Calculated properties

[DFT (r2SCAN)] Sc8Zn2In (C2/m): electrons per atom (filled shells, Sc 3d) = 1.9, band centre from the Fermi level (filled shells, Sc 3d) = -1.06 eV, electrons per atom (filled shells, Zn 3d) = 9.9, band centre from the Fermi level (filled shells, Zn 3d) = -7.19 eV, electrons per atom (filled shells, In 5s) = 1.3, band centre from the Fermi level (filled shells, In 5s) = -5.75 eV
[DFT (r2SCAN)] La4NiGa (#15): electrons per atom (filled shells, Ga 4s) = 1.2, band centre from the Fermi level (filled shells, Ga 4s) = -5.83 eV, electrons per atom (filled shells, Ga 4p) = 2.1, band centre from the Fermi level (filled shells, Ga 4p) = -1.23 eV
[DFT (r2SCAN)] Ba8AgAu5 (I-4): electrons per atom (filled shells, Ba 5p) = 6.0, band centre from the Fermi level (filled shells, Ba 5p) = -14.53 eV, electrons per atom (filled shells, Ag 4d) = 9.9, band centre from the Fermi level (filled shells, Ag 4d) = -5.17 eV, electrons per atom (filled shells, Au 5d) = 9.9, band centre from the Fermi level (filled shells, Au 5d) = -4.75 eV
[DFT (r2SCAN)] Ti5MoGa2 (#115): electrons per atom (filled shells, Ti 3d) = 2.9, band centre from the Fermi level (filled shells, Ti 3d) = -1.40 eV, electrons per atom (filled shells, Mo 4d) = 5.5, band centre from the Fermi level (filled shells, Mo 4d) = -1.87 eV, electrons per atom (filled shells, Ga 4s) = 1.2, band centre from the Fermi level (filled shells, Ga 4s) = -7.08 eV
[DFT (r2SCAN)] Y2MgMnC (#123): electrons per atom (filled shells, Y 4d) = 2.3, band centre from the Fermi level (filled shells, Y 4d) = -1.68 eV, electrons per atom (filled shells, Mn 3d) = 5.5, band centre from the Fermi level (filled shells, Mn 3d) = -2.76 eV, electrons per atom (filled shells, C 2p) = 3.5, band centre from the Fermi level (filled shells, C 2p) = -2.68 eV
[DFT (r2SCAN)] Eu(OH)At (#62): electrons per atom (filled shells, H 1s) = 0.3, band centre from the valence band top (filled shells, H 1s) = -8.86 eV, electrons per atom (filled shells, At 6p) = 5.3, band centre from the valence band top (filled shells, At 6p) = -4.16 eV
[DFT (r2SCAN)] Sc5Co2In2Ga (#127): electrons per atom (filled shells, In 5p) = 2.5, band centre from the Fermi level (filled shells, In 5p) = -2.44 eV, electrons per atom (filled shells, Ga 4s) = 1.3, band centre from the Fermi level (filled shells, Ga 4s) = -6.34 eV, electrons per atom (filled shells, Ga 4p) = 2.7, band centre from the Fermi level (filled shells, Ga 4p) = -1.86 eV
[r2SCAN+rVV10] C4H10Cl2FeN2 (#15): electrons per atom (filled shells, N 2p) = 3.3, band centre from the valence band top (filled shells, N 2p) = -6.42 eV, electrons per atom (filled shells, H 1s) = 0.5, band centre from the valence band top (filled shells, H 1s) = -6.64 eV, electrons per atom (filled shells, Fe 3d) = 6.3, band centre from the valence band top (filled shells, Fe 3d) = -3.16 eV
[DFT (r2SCAN)] Zr2VPdN (#123): electrons per atom (filled shells, N 2p) = 4.1, band centre from the Fermi level (filled shells, N 2p) = -5.27 eV
[DFT (r2SCAN)] HfNb4Sb4 (#87): electrons per atom (filled shells, Hf 5d) = 3.0, band centre from the Fermi level (filled shells, Hf 5d) = -1.67 eV, electrons per atom (filled shells, Nb 4d) = 4.4, band centre from the Fermi level (filled shells, Nb 4d) = -1.89 eV, electrons per atom (filled shells, Sb 5s) = 1.5, band centre from the Fermi level (filled shells, Sb 5s) = -9.52 eV
[DFT (r2SCAN)] RhPd14Cu (#38): electrons per atom (filled shells, Rh 4d) = 8.2, band centre from the Fermi level (filled shells, Rh 4d) = -2.53 eV, electrons per atom (filled shells, Pd 4d) = 9.3, band centre from the Fermi level (filled shells, Pd 4d) = -2.63 eV, electrons per atom (filled shells, Cu 3d) = 9.8, band centre from the Fermi level (filled shells, Cu 3d) = -2.01 eV
[DFT (r2SCAN)] Y5Ni2Pt (#140): electrons per atom (filled shells, Y 4d) = 2.1, band centre from the Fermi level (filled shells, Y 4d) = -1.85 eV, electrons per atom (filled shells, Ni 3d) = 8.9, band centre from the Fermi level (filled shells, Ni 3d) = -2.00 eV, electrons per atom (filled shells, Pt 5d) = 9.0, band centre from the Fermi level (filled shells, Pt 5d) = -3.65 eV
[DFT (r2SCAN)] PtAu2Zn7 (#156): electrons per atom (filled shells, Pt 5d) = 9.4, band centre from the Fermi level (filled shells, Pt 5d) = -3.69 eV, electrons per atom (filled shells, Au 5d) = 9.8, band centre from the Fermi level (filled shells, Au 5d) = -5.23 eV, electrons per atom (filled shells, Zn 3d) = 10, band centre from the Fermi level (filled shells, Zn 3d) = -7.56 eV
[DFT (r2SCAN)] Gd3Mg3CuAl2 (P-62m): electrons per atom (filled shells, Al 3p) = 2.8, band centre from the Fermi level (filled shells, Al 3p) = -1.43 eV
[DFT (r2SCAN)] Ba5Pd2 (#15): electrons per atom (filled shells, Ba 5p) = 6.0, band centre from the Fermi level (filled shells, Ba 5p) = -14.45 eV, electrons per atom (filled shells, Pd 4d) = 9.7, band centre from the Fermi level (filled shells, Pd 4d) = -2.77 eV
[r2SCAN+rVV10] CsLaHgTe3 (Cmcm): electrons per atom (filled shells, Cs 5p) = 6.0, band centre from the valence band top (filled shells, Cs 5p) = -8.31 eV, electrons per atom (filled shells, La 5d) = 1.9, electrons per atom (filled shells, La 4f) = 0.2, band centre from the valence band top (filled shells, La 4f) = -0.84 eV, electrons per atom (filled shells, Hg 5d) = 9.9